crystal & system & theory & remark & result \\
\hline
gas-phase reaction HfI4 + Si(OCH3)(OSiH3)3 → Hf(OSi(OSiH3)3)I3 + CH3I & second reactant: a molecular model of a methoxy group; surface modeled: silica & transition-state theory with Eckart tunneling on r²SCAN-D4//ωB97X-D3(BJ) & not checked against measurements; another of the model's groups binds in the highest saddle, which may lie too low & log10 of the rate constant in cm³ molecule⁻¹ s⁻¹ (100 °C, high-pressure limit) -34.2; log10 of the rate constant in cm³ molecule⁻¹ s⁻¹ (200 °C, high-pressure limit) -30.6; log10 of the rate constant in cm³ molecule⁻¹ s⁻¹ (300 °C, high-pressure limit) -28.1; log10 of the rate constant in cm³ molecule⁻¹ s⁻¹ (400 °C, high-pressure limit) -26.3 \\
the gas-phase ligand exchange WOCl4 + AlH3 → WH(O)Cl3 + AlH2Cl & - & transition-state theory with Eckart tunneling on CCSD(T)//ωB97X-D3(BJ) (ωB97X-V for some structures) & not checked against measurements; in ωB97M-V at 300 °C it's limited by collisions, so only an upper bound; overstated, as the saddle lies below the reactants; its basis overbinds saddles with such heavy atoms, so the barrier is probably too low & log10 of the rate constant in cm³ molecule⁻¹ s⁻¹ (100 °C, high-pressure limit) -9.4; log10 of the rate constant in cm³ molecule⁻¹ s⁻¹ (200 °C, high-pressure limit) -9.3; log10 of the rate constant in cm³ molecule⁻¹ s⁻¹ (300 °C, high-pressure limit) -9.3; log10 of the rate constant in cm³ molecule⁻¹ s⁻¹ (400 °C, high-pressure limit) -9.3 \\
oxidative addition MoBr$_4$(g) + NH$_3$(g) → MoH(NH$_2$)Br$_4$(g) & - & transition-state theory with Eckart tunneling on r²SCAN-D4//ωB97X-D3(BJ) & the same calculation in ωB97M-V missed its lab check on rates; needs a change of spin, so may be far slower; may be far slower at low pressure & log10 of the rate constant in cm³ molecule⁻¹ s⁻¹ (100 °C, singlet path, high-pressure limit) -33.7; log10 of the rate constant in cm³ molecule⁻¹ s⁻¹ (200 °C, singlet path, high-pressure limit) -29.4; log10 of the rate constant in cm³ molecule⁻¹ s⁻¹ (300 °C, singlet path, high-pressure limit) -26.6; log10 of the rate constant in cm³ molecule⁻¹ s⁻¹ (400 °C, singlet path, high-pressure limit) -24.5 \\
reaction of NbF$_5$ with Si$_2$H$_6$ to form Nb(SiH$_3$)F$_4$ and SiH$_3$F in the gas phase & - & transition-state theory with Eckart tunneling on CCSD(T)//ωB97X-D3(BJ) & not checked against measurements; part of the path wasn't followed, so the barrier may be higher; its basis overbinds saddles with such heavy atoms, so the barrier is probably too low & log10 of the rate constant in cm³ molecule⁻¹ s⁻¹ (100 °C, high-pressure limit) -28.5; log10 of the rate constant in cm³ molecule⁻¹ s⁻¹ (200 °C, high-pressure limit) -25.6; log10 of the rate constant in cm³ molecule⁻¹ s⁻¹ (300 °C, high-pressure limit) -23.6; log10 of the rate constant in cm³ molecule⁻¹ s⁻¹ (400 °C, high-pressure limit) -22.2 \\
gas-phase reaction SiCl(CH3)3 + Si(OSiH3)3 → Si(CH3)3 + SiCl(OSiH3)3 & second reactant: a molecular model of an E′ centre, which is a threefold Si with an unpaired electron; surface modeled: silica & transition-state theory with Eckart tunneling on r²SCAN-D4//ωB97X-D3(BJ) & not checked against measurements & log10 of the rate constant in cm³ molecule⁻¹ s⁻¹ (100 °C, high-pressure limit) -24.8; log10 of the rate constant in cm³ molecule⁻¹ s⁻¹ (200 °C, high-pressure limit) -23.0; log10 of the rate constant in cm³ molecule⁻¹ s⁻¹ (300 °C, high-pressure limit) -21.8; log10 of the rate constant in cm³ molecule⁻¹ s⁻¹ (400 °C, high-pressure limit) -20.9 \\
gas-phase reaction SiCl(CH$_3$)$_3$ + CH$_3$OH → SiCl(CH$_3$)$_2$(OCH$_3$) + CH$_4$ & - & transition-state theory with Eckart tunneling on PW6B95-D3(BJ)//ωB97X-D3(BJ) & the same calculation in ωB97M-V missed its lab check on rates & log10 of the rate constant in cm³ molecule⁻¹ s⁻¹ (100 °C, high-pressure limit) -36.3; log10 of the rate constant in cm³ molecule⁻¹ s⁻¹ (200 °C, high-pressure limit) -31.7; log10 of the rate constant in cm³ molecule⁻¹ s⁻¹ (300 °C, high-pressure limit) -28.7; log10 of the rate constant in cm³ molecule⁻¹ s⁻¹ (400 °C, high-pressure limit) -26.6 \\
the gas-phase protolysis Nb(CH3)3Cl2 + HCl → Nb(CH3)2Cl3 + CH4 & - & transition-state theory with Eckart tunneling on r²SCAN-D4//ωB97X-D3(BJ) & the same calculation in ωB97M-V missed its lab check on rates & log10 of the rate constant in cm³ molecule⁻¹ s⁻¹ (100 °C, high-pressure limit) -16.7; log10 of the rate constant in cm³ molecule⁻¹ s⁻¹ (200 °C, high-pressure limit) -15.9; log10 of the rate constant in cm³ molecule⁻¹ s⁻¹ (300 °C, high-pressure limit) -15.4; log10 of the rate constant in cm³ molecule⁻¹ s⁻¹ (400 °C, high-pressure limit) -15.0 \\
gas-phase reaction Si(CH3)2(N(CH3)2)2 + Si(NH2)(OSiH3)3 → Si(CH3)2(N(CH3)2)(NHSi(OSiH3)3) + HN(CH3)2 & second reactant: a molecular model of an amino group on oxide; surface modeled: silicon oxynitride & transition-state theory with Eckart tunneling on r²SCAN-D4//ωB97X-D3(BJ) & not checked against measurements & log10 of the rate constant in cm³ molecule⁻¹ s⁻¹ (100 °C, high-pressure limit) -32.9; log10 of the rate constant in cm³ molecule⁻¹ s⁻¹ (200 °C, high-pressure limit) -29.8; log10 of the rate constant in cm³ molecule⁻¹ s⁻¹ (300 °C, high-pressure limit) -27.8; log10 of the rate constant in cm³ molecule⁻¹ s⁻¹ (400 °C, high-pressure limit) -26.3 \\
oxidative addition RhH(CO)$_3$(g) + H$_2$O(g) → RhH$_2$(OH)(CO)$_3$(g) & - & transition-state theory with Eckart tunneling on PW6B95-D3(BJ)//ωB97X-D3(BJ) & the same calculation in ωB97M-V missed its lab check on rates; may be far slower at low pressure & log10 of the rate constant in cm³ molecule⁻¹ s⁻¹ (100 °C, high-pressure limit) -36.7; log10 of the rate constant in cm³ molecule⁻¹ s⁻¹ (200 °C, high-pressure limit) -31.8; log10 of the rate constant in cm³ molecule⁻¹ s⁻¹ (300 °C, high-pressure limit) -28.5; log10 of the rate constant in cm³ molecule⁻¹ s⁻¹ (400 °C, high-pressure limit) -26.1 \\
the gas-phase reaction Hf(CH3O)3Cp + Si(OH)(CH3)(OSiH3)2 → Hf(OSi(CH3)(OSiH3)2)(CH3O)3 + CpH & second reactant: a molecular model of a silanol beside a methyl; surface modeled: a low-k organosilicate & transition-state theory with Eckart tunneling on PBE0-D3(BJ)//ωB97X-D3(BJ) & not checked against measurements; another of the model's groups binds in the highest saddle, which may lie too low & log10 of the rate constant in cm³ molecule⁻¹ s⁻¹ (100 °C, high-pressure limit) -21.3; log10 of the rate constant in cm³ molecule⁻¹ s⁻¹ (200 °C, high-pressure limit) -20.7; log10 of the rate constant in cm³ molecule⁻¹ s⁻¹ (300 °C, high-pressure limit) -20.3; log10 of the rate constant in cm³ molecule⁻¹ s⁻¹ (400 °C, high-pressure limit) -20.0 \\
the gas-phase reaction Mo(CO)5 + Si(OH)2(OSiH3)2 → MoH(OSi(OH)(OSiH3)2)(CO)5 & second reactant: a molecular model of a geminal silanol; surface modeled: silica & transition-state theory with Eckart tunneling on PW6B95-D3(BJ)//ωB97X-D3(BJ) & not checked against measurements & log10 of the rate constant in cm³ molecule⁻¹ s⁻¹ (100 °C, high-pressure limit) -25.9; log10 of the rate constant in cm³ molecule⁻¹ s⁻¹ (200 °C, high-pressure limit) -23.9; log10 of the rate constant in cm³ molecule⁻¹ s⁻¹ (300 °C, high-pressure limit) -22.6; log10 of the rate constant in cm³ molecule⁻¹ s⁻¹ (400 °C, high-pressure limit) -21.6 \\
Ir(acac) + CH$_3$OH → IrH(CH$_3$O)(acac) (oxidative addition, gas phase) & acac: acetylacetonate & transition-state theory with Eckart tunneling on r²SCAN-D4//ωB97X-D3(BJ) & the same calculation in ωB97M-V missed its lab check on rates; in ωB97M-V at 300 °C it's limited by collisions, so only an upper bound; overstated, as the saddle lies below the reactants; may be far slower at low pressure & log10 of the rate constant in cm³ molecule⁻¹ s⁻¹ (100 °C, high-pressure limit) -9.4; log10 of the rate constant in cm³ molecule⁻¹ s⁻¹ (200 °C, high-pressure limit) -9.3; log10 of the rate constant in cm³ molecule⁻¹ s⁻¹ (300 °C, high-pressure limit) -9.3; log10 of the rate constant in cm³ molecule⁻¹ s⁻¹ (400 °C, high-pressure limit) -9.3 \\
gas-phase reaction Si(CH3)3(N(CH3)2) + SiH(OSiH3)3 → SiH(CH3)3 + Si(OSiH3)3(N(CH3)2) & second reactant: a molecular model of a hydride; surface modeled: silica & transition-state theory with Eckart tunneling on PBE0-D3(BJ)//ωB97X-D3(BJ) & not checked against measurements & log10 of the rate constant in cm³ molecule⁻¹ s⁻¹ (100 °C, high-pressure limit) -31.0; log10 of the rate constant in cm³ molecule⁻¹ s⁻¹ (200 °C, high-pressure limit) -28.1; log10 of the rate constant in cm³ molecule⁻¹ s⁻¹ (300 °C, high-pressure limit) -26.2; log10 of the rate constant in cm³ molecule⁻¹ s⁻¹ (400 °C, high-pressure limit) -24.9 \\
exchange reaction AlH(CH$_3$)$_2$(g) + SiH$_2$Cl$_2$(g) → Al(CH$_3$)$_2$Cl(g) + SiH$_3$Cl(g) & - & transition-state theory with Eckart tunneling on PBE0-D3(BJ)//ωB97X-D3(BJ) & not checked against measurements; overstated, as the saddle lies below the reactants & log10 of the rate constant in cm³ molecule⁻¹ s⁻¹ (100 °C, high-pressure limit) -12.7; log10 of the rate constant in cm³ molecule⁻¹ s⁻¹ (200 °C, high-pressure limit) -13.1; log10 of the rate constant in cm³ molecule⁻¹ s⁻¹ (300 °C, high-pressure limit) -13.3; log10 of the rate constant in cm³ molecule⁻¹ s⁻¹ (400 °C, high-pressure limit) -13.5 \\
gas-phase reaction SiCl(CH3)3 + SiH3OSiOSiH3 → Si(CH3)3(SiCl(OSiH3)2) & second reactant: a molecular model of a twofold Si, which is a silylene; surface modeled: silica & transition-state theory with Eckart tunneling on PBE0-D3(BJ)//ωB97X-D3(BJ) & not checked against measurements & log10 of the rate constant in cm³ molecule⁻¹ s⁻¹ (100 °C, high-pressure limit) -22.1; log10 of the rate constant in cm³ molecule⁻¹ s⁻¹ (200 °C, high-pressure limit) -20.7; log10 of the rate constant in cm³ molecule⁻¹ s⁻¹ (300 °C, high-pressure limit) -19.8; log10 of the rate constant in cm³ molecule⁻¹ s⁻¹ (400 °C, high-pressure limit) -19.2 \\
gas-phase reaction CH3CH2SH + Si(NH2)4 → NH3 + Si(NH2)3(SCH2CH3) & second reactant: a molecular model of an amino group; surface modeled: silicon nitride & transition-state theory with Eckart tunneling on ωB97M-V//ωB97X-D3(BJ) & not checked against measurements; part of the path wasn't followed, so the barrier may be higher & log10 of the rate constant in cm³ molecule⁻¹ s⁻¹ (100 °C, high-pressure limit) -26.4; log10 of the rate constant in cm³ molecule⁻¹ s⁻¹ (200 °C, high-pressure limit) -24.0; log10 of the rate constant in cm³ molecule⁻¹ s⁻¹ (300 °C, high-pressure limit) -22.4; log10 of the rate constant in cm³ molecule⁻¹ s⁻¹ (400 °C, high-pressure limit) -21.3 \\
the gas-phase ligand exchange In(CH3)3 + Si2H6 → InH(CH3)2 + CH3SiH2SiH3 & - & transition-state theory with Eckart tunneling on CCSD(T)//ωB97X-D3(BJ) & not checked against measurements; its basis overbinds saddles with such heavy atoms, so the barrier is probably too low & log10 of the rate constant in cm³ molecule⁻¹ s⁻¹ (100 °C, high-pressure limit) -31.6; log10 of the rate constant in cm³ molecule⁻¹ s⁻¹ (200 °C, high-pressure limit) -28.1; log10 of the rate constant in cm³ molecule⁻¹ s⁻¹ (300 °C, high-pressure limit) -25.8; log10 of the rate constant in cm³ molecule⁻¹ s⁻¹ (400 °C, high-pressure limit) -24.2 \\
gas-phase ligand exchange between RuCl₂(CO)₃ and Si₂H₆ to form RuHCl(CO)₃ and SiH₃SiH₂Cl & - & transition-state theory with Eckart tunneling on PBE0-D3(BJ)//ωB97X-D3(BJ) & not checked against measurements; overstated, as the saddle lies below the reactants & log10 of the rate constant in cm³ molecule⁻¹ s⁻¹ (100 °C, high-pressure limit) -9.6; log10 of the rate constant in cm³ molecule⁻¹ s⁻¹ (200 °C, high-pressure limit) -10.1; log10 of the rate constant in cm³ molecule⁻¹ s⁻¹ (300 °C, high-pressure limit) -10.9; log10 of the rate constant in cm³ molecule⁻¹ s⁻¹ (400 °C, high-pressure limit) -11.6 \\
reaction of SiH$_2$I$_2$ with SiH$_4$ to form SiH$_3$SiHI$_2$ and H$_2$ in the gas phase & - & transition-state theory with Eckart tunneling on r²SCAN-D4//ωB97X-D3(BJ) & not checked against measurements & log10 of the rate constant in cm³ molecule⁻¹ s⁻¹ (100 °C, high-pressure limit) -46.7; log10 of the rate constant in cm³ molecule⁻¹ s⁻¹ (200 °C, high-pressure limit) -39.7; log10 of the rate constant in cm³ molecule⁻¹ s⁻¹ (300 °C, high-pressure limit) -35.0; log10 of the rate constant in cm³ molecule⁻¹ s⁻¹ (400 °C, high-pressure limit) -31.6 \\
the gas-phase reaction Hf(CH3O)(MeCp)2(CH3) + Si(NH2)4 → Hf(MeCp)2(CH3)(NH2) + Si(NH2)3(OCH3) & second reactant: a molecular model of an amino group; surface modeled: silicon nitride & transition-state theory with Eckart tunneling on PBE0-D3(BJ)//ωB97X-D3(BJ) & not checked against measurements & log10 of the rate constant in cm³ molecule⁻¹ s⁻¹ (100 °C, high-pressure limit) -23.0; log10 of the rate constant in cm³ molecule⁻¹ s⁻¹ (200 °C, high-pressure limit) -21.6; log10 of the rate constant in cm³ molecule⁻¹ s⁻¹ (300 °C, high-pressure limit) -20.8; log10 of the rate constant in cm³ molecule⁻¹ s⁻¹ (400 °C, high-pressure limit) -20.1 \\
gas-phase ligand exchange Mo(CH2CHCH2)Cp(CO)2 + SiH2Cl2 → MoCpCl(CO)2 + SiH2ClCH2CHCH2 & - & transition-state theory with Eckart tunneling on r²SCAN-D4//ωB97X-D3(BJ) & not checked against measurements; part of the path wasn't followed, so the barrier may be higher & log10 of the rate constant in cm³ molecule⁻¹ s⁻¹ (100 °C, high-pressure limit) -36.1; log10 of the rate constant in cm³ molecule⁻¹ s⁻¹ (200 °C, high-pressure limit) -31.7; log10 of the rate constant in cm³ molecule⁻¹ s⁻¹ (300 °C, high-pressure limit) -28.9; log10 of the rate constant in cm³ molecule⁻¹ s⁻¹ (400 °C, high-pressure limit) -26.8 \\
exchange reaction MoO$_2$F$_2$(g) + AlH(CH$_3$)$_2$(g) → MoH(O)$_2$F(g) + Al(CH$_3$)$_2$F(g) & - & transition-state theory with Eckart tunneling on ωB97M-V//ωB97X-D3(BJ) & not checked against measurements; in ωB97M-V at 300 °C it's limited by collisions, so only an upper bound; overstated, as the saddle lies below the reactants & log10 of the rate constant in cm³ molecule⁻¹ s⁻¹ (100 °C, high-pressure limit) -9.5; log10 of the rate constant in cm³ molecule⁻¹ s⁻¹ (200 °C, high-pressure limit) -9.4; log10 of the rate constant in cm³ molecule⁻¹ s⁻¹ (300 °C, high-pressure limit) -9.4; log10 of the rate constant in cm³ molecule⁻¹ s⁻¹ (400 °C, high-pressure limit) -9.3 \\
gas-phase reaction Si(OCH3)3(CH2CH2CH3) + SiH(OSiH3)3 → Si(OCH3)2(CH2CH2CH3)(Si(OSiH3)3) + CH3OH & second reactant: a molecular model of a hydride; surface modeled: silica & transition-state theory with Eckart tunneling on PBE0-D3(BJ)//ωB97X-D3(BJ) & not checked against measurements & log10 of the rate constant in cm³ molecule⁻¹ s⁻¹ (100 °C, high-pressure limit) -49.2; log10 of the rate constant in cm³ molecule⁻¹ s⁻¹ (200 °C, high-pressure limit) -42.3; log10 of the rate constant in cm³ molecule⁻¹ s⁻¹ (300 °C, high-pressure limit) -37.8; log10 of the rate constant in cm³ molecule⁻¹ s⁻¹ (400 °C, high-pressure limit) -34.6 \\
oxidative addition PtCl₂(CO)(g) + N₂H₄(g) → Pt(NH₂)₂Cl₂(CO)(g) & - & transition-state theory with Eckart tunneling on ωB97M-V//ωB97X-D3(BJ) & this method missed its lab check on rates; spin-contaminated; may be far slower at low pressure; the pair may be trapped as a complex & log10 of the rate constant in cm³ molecule⁻¹ s⁻¹ (100 °C, high-pressure limit) -23.1; log10 of the rate constant in cm³ molecule⁻¹ s⁻¹ (200 °C, high-pressure limit) -21.3; log10 of the rate constant in cm³ molecule⁻¹ s⁻¹ (300 °C, high-pressure limit) -20.1; log10 of the rate constant in cm³ molecule⁻¹ s⁻¹ (400 °C, high-pressure limit) -19.2 \\